DFT results

formula & space group & case & theory & result \\
\hline
Y2PtAg & Amm2 & - & DFT (PBEsol) & density of states within about 0.2 eV of the Fermi level 0.637 states/eV per atom; mean Fermi velocity 4.474 10⁵ m/s; shear modulus (Hill average) 28.02 GPa; Young's modulus (Hill average) 76.28 GPa; Poisson's ratio (Hill average) 0.361; longitudinal speed of sound in a polycrystal 3.811 km/s \\
Mn2Ge & P63/mmc, No. 194 & +0.5% biaxial strain in the (0001) plane & r2SCAN meta-GGA & density of states within about 0.2 eV of the Fermi level 0.527 states/eV per atom; spin polarisation near the Fermi level -27.80 %; largest spin moment on one atom 3.484 μB; energy relative to the unstrained cell 0.557 meV/atom; mean in-plane stress, positive in tension 1.301 GPa \\